formula; space group; case; theory; remark; valence band maximum below the vacuum level [eV]
Cd2ZnSeTe2; Cmc21; (010) surface, 3.8 Å film; DFT-r2SCAN; -; 5.7
NaAlI4; I-4; (100) surface, 14.3 Å film; DFT-r2SCAN; -; 6.8
Hf1 Pt2 Se3 Te3; Cm; nanosheet, 1 layer thick; rVV10; doubtful; 4.7
Al2S3; C2/m; (100) surface, 14.9 Å film; DFT-PBEsol; -; 6.2